Relaxed structures from a DFT study of an As vacancy near the interface of Al2O3 on In0.5Ga0.5As(110)

They can include metastable forms and reference structures, such as a clean host or a free molecule. Learned potentials proposed many of the starting structures, and made any amorphous part.

A periodic cell (Al60As53Ga30H4In24O90, charge -3), relaxed in r2SCAN:
261
Lattice="11.849 0 0 0 12.4576 0 0.4713 -0.3127 30.4117" pbc="T T T"
As 1.652 4.151 0.147
As 1.622 8.268 0.194
As 7.364 8.281 0.181
As 1.639 0.013 0.304
As 7.803 4.172 0.434
Ga 3.09 6.225 0.499
Ga 9.064 1.928 0.659
Ga 8.897 6.47 0.662
Ga 8.944 10.044 0.718
Ga 2.733 10.33 0.829
As 7.724 12.298 0.789
Ga 2.773 2.128 0.867
H 8.54 12.318 2.067
In 0.233 4.166 2.375
In 6.112 4.213 2.524
In 0.279 8.257 2.465
In 6.065 8.25 2.486
In 0.177 12.4 2.504
As 10.486 2.069 2.634
As 4.458 2.156 2.626
As 4.425 6.211 2.595
As 10.436 6.234 2.561
As 4.401 10.296 2.615
As 10.449 10.282 2.627
In 5.85 -0.022 2.709
As 1.727 -0.009 4.635
As 1.689 4.17 4.597
As 7.663 4.161 4.639
As 7.631 8.293 4.606
As 7.606 -0.009 4.675
Ga 3.066 2.106 4.713
Ga 9.006 2.068 4.673
Ga 3.123 6.21 4.692
Ga 9.041 6.24 4.662
As 1.728 8.269 4.658
Ga 3.069 10.353 4.718
Ga 9.007 10.362 4.666
In 0.122 0.008 6.729
As 10.355 2.077 6.739
In 0.106 4.161 6.711
As 10.358 6.236 6.747
In 0.112 8.312 6.749
In 6.067 8.295 6.747
As 4.463 10.376 6.739
As 10.361 10.393 6.714
In 6.045 0.015 6.804
As 4.443 2.098 6.763
In 6.067 4.165 6.76
As 4.451 6.228 6.759
As 1.727 0.024 8.792
Ga 3.056 2.124 8.849
As 1.681 4.191 8.806
Ga 3.066 6.264 8.834
As 1.682 8.33 8.844
As 7.653 8.32 8.827
Ga 3.08 10.385 8.81
Ga 9.036 10.399 8.834
As 7.635 0.008 8.86
Ga 8.995 2.087 8.851
As 7.635 4.171 8.856
Ga 9.012 6.247 8.87
As 4.466 10.367 10.833
In 6.002 0.032 10.945
In 11.974 -0.011 10.888
As 4.419 2.111 10.909
As 10.352 2.084 10.901
In 11.938 4.163 10.925
As 4.425 6.292 10.887
As 10.368 6.269 10.943
As 10.303 10.426 10.916
In 6.017 4.194 10.965
In 6.111 8.325 10.985
In 11.953 8.393 10.994
Ga 2.969 6.316 12.91
Ga 3.069 10.367 12.88
As 1.719 -0.028 12.969
As 7.568 0.115 12.997
Ga 3.068 2.038 13.027
Ga 8.95 2.128 12.999
As 1.74 4.155 12.967
As 7.611 4.234 13.061
Ga 8.984 6.326 13.058
As 7.72 8.442 13.062
As 1.564 8.388 13.171
Ga 9.212 10.64 13.284
In 11.544 11.804 14.645
As 10.564 1.898 14.853
As 4.564 10.438 14.858
In 11.948 4.123 15.009
As 4.305 6.211 14.972
In 5.98 8.238 15.047
In 5.896 4.1 15.104
As 10.498 6.349 15.052
As 4.401 1.976 15.176
In 6.271 -0.006 15.291
In 11.578 8.93 15.383
Ga 9.232 9.928 16.582
Ga 2.547 6.522 16.684
Ga 3.079 10.52 16.777
As 1.414 -0.062 16.901
As 7.875 3.748 16.904
Ga 8.955 5.95 16.918
Ga 2.687 2.004 16.995
Ga 9.508 1.738 17.062
As 7.509 7.919 17.182
As 1.421 4.279 17.309
As 1.538 8.629 17.292
As 8.041 12.189 17.254
H 4.139 10.764 17.965
H 7.275 3.821 18.304
O 3.56 6.569 18.314
O 10.387 9.837 18.316
O 10.718 2.635 18.365
O 9.911 5.422 18.811
O 3.391 1.395 18.892
Al 11.217 4.249 18.916
O 4.972 4.01 19.114
Al 2.092 0.085 19.231
O 10.387 0.332 19.17
Al 10.997 11.234 19.166
Al 3.766 5.22 19.378
Al 3.832 7.793 19.549
O 5.133 8.974 19.533
Al 7.028 8.359 19.565
Al 9.723 9.026 19.729
O 8.023 9.79 19.676
O 0.782 11.115 19.76
Al 11.132 1.706 19.915
O 8.766 7.583 19.892
Al 4.021 2.619 19.968
O 6.273 11.546 20.004
O 1.085 1.302 20.245
O 2.785 4.009 20.236
Al 9.001 5.947 20.222
Al 4.852 10.584 20.223
O 3.193 11.245 20.254
O 5.941 2.247 20.394
Al 6.237 3.964 20.356
O 2.336 8.315 20.45
O 7.342 5.325 20.538
O 0.787 5.704 20.502
O 4.502 6.436 20.506
Al 1.9 10.057 20.533
O 10.927 3.53 20.644
Al 6.327 0.626 20.741
O 11.272 8.445 20.736
Al 8.133 11.15 20.701
O 10.045 10.641 20.774
Al 0.829 7.366 20.956
O 8.051 0.473 21.103
O 6.672 7.89 21.359
Al 1.683 4.568 21.491
Al 5.927 6.266 21.572
O 10.682 1.177 21.718
O 3.549 2.084 21.673
Al 1.851 1.73 21.754
O 9.846 5.863 21.847
O 5.439 4.433 21.903
Al 11.172 9.894 21.967
O 4.988 10.162 22.045
O 5.276 0.38 22.077
Al 9.017 1.359 22.218
Al 10.254 4.133 22.182
O 1.182 9.928 22.159
O 7.754 10.444 22.358
O 1.136 3.142 22.507
Al 6.447 9.216 22.485
O 8.762 3.097 22.591
O 2.628 5.37 22.754
O 0.582 7.067 22.776
O 1.428 0.458 22.955
Al 4.833 1.936 22.976
Al 10.631 7.117 22.96
Al 11.483 0.376 23.055
O 5.208 6.536 23.161
O 10.413 8.841 23.203
Al 4.777 11.556 23.2
Al 4.333 4.975 23.323
O 11.033 11.203 23.295
O 8.929 0.397 23.71
O 11.138 4.323 23.7
Al 1.971 9.617 23.7
O 2.904 8.138 23.834
O 6.464 1.936 23.884
Al 1.971 6.576 23.923
Al 7.96 11.33 23.9
O 4.291 3.373 24.049
Al 7.62 3.268 24.084
O 6.137 8.706 24.14
O 3.225 10.846 24.117
O 4.109 0.693 24.153
O 6.266 11.643 24.185
Al 0.474 2.946 24.284
O 11.198 1.498 24.386
Al 4.542 7.605 24.383
Al 2.364 0.531 24.47
O 6.946 4.716 24.645
O 10.127 6.656 24.592
Al 10.723 10.003 24.59
O 3.62 5.992 24.919
O 0.71 9.652 24.911
O 8.862 10.245 24.947
O 2.073 2.2 24.961
Al 6.018 0.639 25.249
Al 9.511 1.236 25.22
Al 11.238 5.293 25.234
O 8.839 2.885 25.336
O 0.917 6.35 25.401
Al 3.703 2.752 25.576
O 12.096 3.802 25.846
Al 6.566 8.493 25.858
Al 3.338 10.985 25.947
O 2.073 -0.236 26.028
O 7.718 0.458 25.969
O 7.532 6.989 26.043
Al 9.286 6.999 26.124
O 4.839 8.146 26.107
O 5.032 1.772 26.332
Al 6.864 5.285 26.27
O 4.938 11.429 26.307
O 10.78 10.293 26.365
Al 3.797 5.577 26.643
O 3.004 3.954 26.739
O 10.206 5.616 26.744
O 2.538 9.674 26.814
Al 0.669 9.916 26.756
Al 8.987 10.074 26.768
O 10.089 1.381 26.877
O 7.144 9.789 26.907
Al 8.994 3.018 27.14
O 5.392 5.404 27.079
Al 1.193 6.784 27.136
Al 1.327 3.639 27.243
O 9.461 8.339 27.256
O 2.913 6.931 27.433
O 7.75 4.286 27.467
Al 3.758 8.533 27.503
O 12.161 8.246 27.57
Al 7.93 0.32 27.727
Al 5.769 10.704 27.685
Al 1.775 0.288 27.811
O 0.954 1.944 27.806
O 0.747 5.24 27.944
O 0.522 11.419 27.944
O 9.081 11.439 27.964
Al 4.979 1.19 28.077
O 3.409 0.538 28.231
Al 11.096 1.821 28.237
O 6.292 -0.151 28.299
O 8.051 1.972 28.276
O 10.414 3.475 28.301
Al 10.858 5.181 28.338
O 4.758 9.544 28.474
Al 10.67 8.228 28.601
Al 6.966 3.312 28.85
Al 10.739 11.451 28.763
O 5.444 2.558 29.012
O 10.514 6.584 29.331
O 10.724 0.663 29.482
O 10.592 9.787 29.465
H 4.629 5.92 29.757

A periodic cell (Al60As53Ga30H4In24O90, charge -2, net moment 1 μB), relaxed in r2SCAN:
261
Lattice="11.849 0 0 0 12.4576 0 0.4713 -0.3127 30.4117" pbc="T T T"
As 1.662 4.154 0.148
As 1.635 8.265 0.194
As 7.368 8.277 0.189
As 1.649 0.012 0.303
As 7.81 4.16 0.433
Ga 3.104 6.224 0.5
Ga 9.07 1.917 0.66
Ga 8.903 6.464 0.664
Ga 8.952 10.039 0.721
Ga 2.745 10.329 0.824
As 7.729 12.295 0.796
Ga 2.78 2.129 0.865
H 8.539 12.303 2.077
In 0.242 4.165 2.371
In 6.124 4.208 2.523
In 6.073 8.248 2.491
In 0.289 8.253 2.458
In 0.189 12.398 2.499
As 10.496 2.067 2.63
As 4.466 2.157 2.627
As 4.438 6.207 2.597
As 10.446 6.232 2.563
As 4.413 10.296 2.614
As 10.46 10.28 2.628
In 5.856 -0.02 2.713
As 1.737 -0.009 4.633
As 1.698 4.17 4.596
As 7.677 4.159 4.638
As 7.645 8.29 4.608
As 7.619 -0.008 4.676
Ga 3.074 2.107 4.71
Ga 9.019 2.07 4.669
Ga 3.134 6.207 4.691
Ga 9.054 6.238 4.659
As 1.74 8.267 4.651
Ga 3.078 10.353 4.711
Ga 9.016 10.361 4.658
In 0.133 0.013 6.722
As 10.369 2.082 6.74
In 0.129 4.162 6.714
As 10.372 6.233 6.748
In 0.125 8.307 6.736
In 6.074 8.293 6.738
As 4.475 10.375 6.734
As 10.378 10.392 6.702
In 6.051 0.016 6.794
As 4.456 2.1 6.76
In 6.082 4.164 6.752
As 4.465 6.225 6.759
As 1.748 0.025 8.779
As 7.645 0.014 8.85
Ga 3.08 2.121 8.845
Ga 9.006 2.094 8.844
As 1.708 4.192 8.812
Ga 3.092 6.271 8.834
As 1.7 8.327 8.83
As 7.66 8.317 8.822
Ga 3.097 10.383 8.8
Ga 9.024 10.4 8.789
As 7.637 4.172 8.858
Ga 9.022 6.243 8.861
As 4.468 10.371 10.837
As 10.37 10.427 10.822
In 6.021 0.024 10.936
In 12.008 0.019 10.871
As 4.433 2.104 10.92
As 10.363 2.091 10.899
In 11.957 4.165 10.921
As 4.439 6.313 10.905
As 10.375 6.263 10.937
In 6.014 4.2 10.962
In 6.136 8.348 10.986
In 11.983 8.363 10.975
Ga 2.98 6.322 12.927
Ga 3.065 10.358 12.878
As 1.713 -0.038 12.979
As 7.597 0.109 12.998
Ga 3.076 2.029 13.034
Ga 8.964 2.149 12.994
As 1.759 4.156 12.965
Ga 8.997 6.316 13.046
As 7.601 4.237 13.059
As 7.764 8.464 13.074
Ga 9.246 10.662 13.071
As 1.545 8.39 13.177
In 11.468 11.847 14.59
As 10.55 1.928 14.866
As 4.55 10.424 14.859
In 11.983 4.115 15.012
As 4.327 6.217 14.982
In 5.902 4.094 15.117
As 10.478 6.295 15.052
In 6 8.252 15.056
As 4.413 1.963 15.175
In 6.269 -0.036 15.287
In 11.483 8.848 15.357
Ga 2.543 6.518 16.675
Ga 9.252 9.913 16.662
Ga 3.025 10.487 16.754
As 1.383 -0.083 16.872
As 7.871 3.724 16.925
Ga 8.957 5.924 16.945
Ga 2.677 1.984 16.981
Ga 9.53 1.722 17.094
As 7.53 7.921 17.188
As 1.466 8.605 17.23
As 8.05 12.159 17.236
As 1.438 4.271 17.312
H 4.06 10.7 17.958
H 7.258 3.807 18.319
O 3.531 6.601 18.319
O 10.389 9.841 18.337
O 10.731 2.652 18.374
O 9.912 5.428 18.815
O 3.367 1.399 18.862
Al 11.233 4.266 18.939
O 4.955 4.02 19.1
Al 2.074 0.083 19.219
O 10.388 0.346 19.151
Al 10.991 11.244 19.189
Al 3.749 5.231 19.367
O 5.137 8.984 19.538
Al 3.839 7.801 19.565
Al 7.03 8.368 19.578
O 8.03 9.796 19.689
Al 9.725 9.027 19.754
O 0.787 11.12 19.753
Al 11.13 1.715 19.923
Al 4.005 2.622 19.949
O 8.763 7.585 19.894
O 6.271 11.551 20.003
O 1.081 1.303 20.241
O 2.772 4.015 20.227
Al 8.994 5.947 20.227
Al 4.854 10.589 20.247
Al 6.221 3.967 20.345
O 3.196 11.253 20.251
O 5.925 2.247 20.367
O 2.325 8.329 20.425
O 7.333 5.326 20.528
O 0.772 5.703 20.487
O 4.505 6.436 20.498
Al 1.901 10.071 20.545
Al 6.321 0.634 20.741
O 10.925 3.537 20.655
O 11.269 8.455 20.739
Al 8.124 11.157 20.716
O 10.051 10.655 20.784
Al 0.821 7.368 20.95
O 8.046 0.482 21.101
O 6.67 7.893 21.363
Al 1.674 4.57 21.489
Al 5.925 6.264 21.573
O 10.675 1.174 21.713
O 3.544 2.082 21.655
Al 1.847 1.73 21.753
O 5.433 4.432 21.897
O 9.838 5.867 21.85
Al 11.172 9.899 21.982
O 5.27 0.381 22.076
O 4.986 10.164 22.055
Al 9.011 1.364 22.222
Al 10.245 4.137 22.191
O 1.181 9.932 22.165
O 7.75 10.447 22.366
O 1.134 3.143 22.506
Al 6.447 9.216 22.497
O 8.756 3.102 22.594
O 2.622 5.378 22.744
O 0.578 7.066 22.768
O 1.421 0.459 22.953
Al 4.823 1.939 22.973
Al 10.627 7.117 22.97
Al 11.476 0.38 23.058
O 5.2 6.539 23.157
O 10.41 8.842 23.209
Al 4.77 11.563 23.209
Al 4.325 4.978 23.321
O 11.03 11.205 23.304
O 8.926 0.4 23.711
O 11.138 4.33 23.701
Al 1.967 9.62 23.71
O 2.899 8.14 23.832
O 6.456 1.939 23.88
Al 1.966 6.578 23.922
Al 7.956 11.335 23.912
O 4.277 3.373 24.041
O 4.099 0.697 24.149
Al 7.61 3.271 24.088
O 6.134 8.704 24.147
O 3.219 10.849 24.122
O 6.261 11.647 24.189
Al 0.47 2.949 24.286
O 11.191 1.506 24.383
Al 4.537 7.605 24.385
Al 2.356 0.531 24.471
O 6.931 4.718 24.647
O 10.12 6.657 24.598
Al 10.717 10.005 24.6
O 3.613 5.992 24.916
O 0.703 9.651 24.917
O 2.066 2.201 24.961
O 8.859 10.248 24.954
Al 9.506 1.241 25.222
Al 11.233 5.296 25.239
Al 6.015 0.645 25.25
O 8.831 2.889 25.338
O 0.911 6.354 25.4
Al 3.697 2.754 25.574
O 12.09 3.804 25.848
Al 6.559 8.493 25.866
O 2.063 -0.234 26.029
O 7.716 0.459 25.968
O 7.527 6.99 26.048
Al 3.332 10.99 25.955
Al 9.28 7 26.131
O 4.831 8.148 26.109
O 5.028 1.777 26.33
Al 6.856 5.287 26.273
O 4.933 11.432 26.31
O 10.775 10.294 26.374
Al 3.791 5.579 26.642
O 2.998 3.956 26.737
O 10.203 5.619 26.75
O 2.532 9.679 26.821
Al 0.663 9.919 26.763
Al 8.981 10.075 26.776
O 10.086 1.385 26.878
O 7.138 9.791 26.912
Al 8.989 3.022 27.142
O 5.384 5.408 27.081
Al 1.188 6.787 27.137
Al 1.323 3.641 27.243
O 9.455 8.34 27.264
O 2.907 6.933 27.433
O 7.743 4.288 27.47
Al 3.752 8.535 27.507
O 12.156 8.248 27.576
Al 7.923 0.322 27.727
Al 5.762 10.706 27.688
Al 1.769 0.294 27.809
O 0.949 1.949 27.811
O 0.744 5.241 27.946
O 0.512 11.429 27.951
O 9.075 11.443 27.971
Al 4.973 1.192 28.076
O 3.402 0.544 28.229
Al 11.09 1.827 28.238
O 6.287 -0.148 28.3
O 8.046 1.973 28.276
O 10.408 3.478 28.306
Al 10.856 5.182 28.342
O 4.752 9.546 28.479
Al 10.666 8.229 28.606
Al 10.731 11.457 28.769
Al 6.96 3.311 28.85
O 5.437 2.558 29.016
O 10.513 6.584 29.339
O 10.712 0.675 29.492
O 10.589 9.79 29.471
H 4.647 5.918 29.764

A periodic cell (Al60As53Ga30H4In24O90, charge -2, net moment 1 μB), relaxed in r2SCAN:
261
Lattice="11.849 0 0 0 12.4576 0 0.4713 -0.3127 30.4117" pbc="T T T"
As 1.675 4.133 0.162
As 1.65 8.244 0.205
As 7.387 8.27 0.213
As 1.653 12.442 0.319
As 7.819 4.146 0.436
Ga 3.12 6.201 0.512
Ga 9.084 1.908 0.673
Ga 8.917 6.452 0.68
Ga 8.974 10.032 0.752
As 7.746 12.283 0.82
Ga 2.787 2.102 0.883
Ga 2.753 10.308 0.851
H 8.556 12.295 2.101
In 0.262 4.139 2.391
In 6.142 4.178 2.541
In 0.306 8.23 2.474
In 6.094 8.225 2.517
In 0.205 12.373 2.527
As 10.51 2.044 2.648
As 4.48 2.126 2.646
As 4.459 6.181 2.61
As 10.463 6.207 2.577
As 4.431 10.271 2.635
As 10.477 10.256 2.674
In 5.878 12.41 2.751
As 1.725 4.134 4.615
As 7.669 8.258 4.634
As 1.757 -0.043 4.661
As 7.642 -0.044 4.718
Ga 9.04 2.035 4.699
Ga 3.1 2.069 4.74
As 7.694 4.123 4.659
Ga 3.158 6.176 4.707
Ga 9.075 6.202 4.682
As 1.762 8.235 4.667
Ga 3.102 10.321 4.735
Ga 9.045 10.326 4.729
In 0.151 4.117 6.73
In 0.159 -0.036 6.756
As 4.48 2.047 6.797
As 10.396 2.037 6.768
In 6.098 4.119 6.779
As 4.488 6.188 6.777
As 10.403 6.195 6.766
In 0.151 8.276 6.756
In 6.103 8.26 6.765
As 4.498 10.339 6.76
As 10.396 10.352 6.8
In 6.09 -0.031 6.852
As 1.745 -0.028 8.836
As 1.728 4.13 8.831
Ga 3.102 6.211 8.845
As 7.706 8.279 8.838
Ga 3.113 10.348 8.822
As 7.693 -0.039 8.91
Ga 9.041 2.042 8.883
Ga 3.103 2.058 8.889
As 7.681 4.122 8.869
Ga 9.052 6.2 8.881
As 1.724 8.284 8.851
Ga 9.102 10.351 8.967
As 4.527 10.335 10.833
In 11.974 -0.087 10.926
As 10.386 2.033 10.95
In 11.966 4.116 10.928
As 4.487 6.217 10.885
In 6.099 -0.031 11.015
As 4.487 2.046 10.953
In 6.084 4.128 10.981
As 10.407 6.225 10.955
In 6.137 8.273 10.953
In 11.961 8.372 10.964
As 10.289 10.374 11.137
Ga 3.053 6.23 12.901
Ga 3.157 10.349 12.876
As 1.784 -0.061 12.958
Ga 3.106 2.022 13.041
As 1.759 4.118 12.974
As 7.628 0.04 13.129
Ga 9.007 2.058 13.066
As 7.66 4.162 13.095
Ga 9.023 6.253 13.06
As 1.702 8.325 13.051
As 7.693 8.318 13.061
Ga 9.053 10.437 13.732
In 11.713 11.839 14.732
As 10.597 1.869 14.948
As 4.606 10.422 14.879
In 11.981 4.123 15.03
As 4.328 6.171 14.99
In 5.973 8.194 15.045
As 10.532 6.379 15.052
In 11.837 8.873 15.12
As 4.409 2.019 15.197
In 5.968 4.099 15.158
In 6.221 0.051 15.36
Ga 8.964 10.116 16.549
Ga 2.556 6.513 16.668
Ga 3.104 10.479 16.778
As 1.492 -0.064 16.889
As 7.949 3.783 16.942
Ga 9.006 5.998 16.948
Ga 2.707 2.042 17.002
Ga 9.599 1.728 17.212
As 7.508 7.943 17.172
As 1.494 8.621 17.244
As 1.45 4.3 17.321
As 7.923 -0.121 17.379
H 4.134 10.725 17.985
O 10.312 9.924 18.184
H 7.314 3.901 18.326
O 3.544 6.607 18.306
O 10.784 2.769 18.424
O 9.947 5.501 18.845
O 3.366 1.422 18.879
O 10.453 0.435 19.018
Al 11.3 4.383 19.034
O 4.945 4.033 19.095
Al 10.962 11.288 19.082
Al 2.07 0.103 19.236
Al 3.739 5.24 19.357
O 5.112 8.988 19.53
Al 3.82 7.806 19.557
Al 7.003 8.384 19.56
Al 9.692 9.077 19.621
O 7.987 9.826 19.619
O 0.742 11.14 19.704
Al 11.149 1.772 19.92
O 8.745 7.634 19.881
Al 4.001 2.646 19.96
O 6.231 11.557 20.003
O 2.752 4.037 20.226
Al 8.976 5.998 20.224
Al 4.813 10.597 20.219
O 3.149 11.254 20.233
O 1.083 1.323 20.251
Al 6.218 3.988 20.334
O 5.916 2.271 20.369
O 0.703 5.686 20.421
O 2.288 8.321 20.393
O 7.32 5.356 20.521
O 4.478 6.446 20.499
Al 1.844 10.066 20.488
O 11.261 8.507 20.628
Al 6.299 0.65 20.715
O 10.941 3.573 20.71
O 10.021 10.698 20.68
Al 8.083 11.169 20.666
Al 0.767 7.373 20.886
O 8.027 0.494 21.069
O 6.648 7.909 21.345
Al 1.631 4.58 21.473
Al 5.907 6.281 21.564
O 10.649 1.168 21.666
O 3.536 2.11 21.66
Al 1.844 1.75 21.763
O 5.417 4.448 21.884
O 9.801 5.896 21.854
Al 11.132 9.924 21.896
O 4.955 10.179 22.033
O 5.256 0.404 22.061
O 1.145 9.948 22.117
Al 8.99 1.373 22.195
Al 10.201 4.167 22.206
O 7.732 10.46 22.324
O 1.124 3.159 22.513
Al 6.421 9.236 22.471
O 8.732 3.109 22.583
O 2.589 5.403 22.708
O 0.54 7.066 22.708
O 1.403 0.47 22.942
Al 11.456 0.392 23.022
Al 4.816 1.956 22.969
Al 10.596 7.133 22.962
O 5.18 6.549 23.147
O 10.386 8.861 23.135
O 10.992 11.218 23.24
Al 4.751 11.58 23.184
Al 4.291 4.993 23.295
O 8.903 0.413 23.687
O 11.11 4.354 23.701
Al 1.941 9.643 23.66
O 2.87 8.16 23.791
O 6.437 1.949 23.883
Al 1.935 6.601 23.889
Al 7.938 11.342 23.874
O 4.261 3.395 24.033
O 4.082 0.71 24.135
Al 7.593 3.277 24.082
O 6.112 8.72 24.12
O 3.195 10.866 24.094
O 6.245 11.655 24.163
Al 0.447 2.962 24.278
O 11.166 1.518 24.35
Al 4.507 7.625 24.358
Al 2.338 0.542 24.459
Al 10.697 10.016 24.542
O 6.943 4.738 24.633
O 10.11 6.699 24.598
O 3.572 6.012 24.887
O 0.681 9.667 24.87
O 8.838 10.248 24.913
O 2.047 2.21 24.953
Al 5.992 0.64 25.245
Al 9.484 1.243 25.206
Al 11.214 5.317 25.234
O 8.815 2.892 25.328
O 0.887 6.378 25.376
Al 3.681 2.765 25.563
O 12.072 3.82 25.837
Al 6.539 8.506 25.839
Al 3.315 10.995 25.926
O 2.046 -0.229 26.013
O 7.703 0.459 25.955
O 7.511 7.008 26.04
Al 9.263 7.025 26.13
O 4.807 8.165 26.079
O 5.006 1.783 26.321
Al 6.846 5.299 26.26
O 10.757 10.31 26.32
O 4.915 11.45 26.283
Al 3.767 5.594 26.611
O 2.98 3.97 26.721
O 10.183 5.636 26.74
Al 0.638 9.934 26.726
Al 8.97 10.091 26.744
O 2.508 9.686 26.788
O 10.077 1.391 26.859
O 7.123 9.808 26.88
O 5.362 5.426 27.041
Al 8.974 3.028 27.129
Al 1.168 6.803 27.119
Al 1.307 3.652 27.229
O 9.442 8.365 27.261
O 2.888 6.946 27.412
O 7.723 4.293 27.464
Al 3.73 8.547 27.48
O 12.137 8.266 27.557
Al 7.912 0.324 27.715
Al 5.747 10.717 27.661
Al 1.751 0.301 27.788
O 0.934 1.958 27.798
O 0.731 5.254 27.93
O 0.488 11.439 27.932
O 9.069 11.446 27.957
Al 4.953 1.201 28.068
O 3.381 0.55 28.222
Al 11.074 1.834 28.224
O 6.271 -0.141 28.281
O 8.04 1.975 28.265
O 10.396 3.488 28.287
Al 10.842 5.194 28.33
O 4.735 9.557 28.445
Al 10.653 8.243 28.603
Al 10.718 11.464 28.774
Al 6.957 3.308 28.851
O 5.432 2.561 29.008
O 10.509 6.595 29.33
O 10.701 0.687 29.486
O 10.588 9.799 29.479
H 4.66 5.894 29.772
